Calculated properties

H-covered Si(001)-2×1, band of the rock of BH2 bonded to two Si (one mode per cell) at the reacting site after the step BH3(g) + H* → BH2* + H2(g) (at a surface Si atom), 2.4 nm² cell
functional: GGA-PBEsol
remark: not checked against measurements; the product may have lower forms; rough, from few k-points
per-cell infrared absorption intensity summed over x and y in the surface plane: 55 km/mol

hydroxylated α-cristobalite SiO₂(101) (single silanols, 4.9 OH/nm²), band of the symmetric C-H stretch of CH3 bonded to Ga (2 modes per cell) at the reacting site after the step O-H* + GaMe3 → O-GaMe2* + CH4, cell area 1.6 nm²
functional: rev-vdW-DF2
remark: not checked against measurements; the product may have lower forms
absolute IR intensity A per cell (E-field perpendicular to the surface): 3.2 km/mol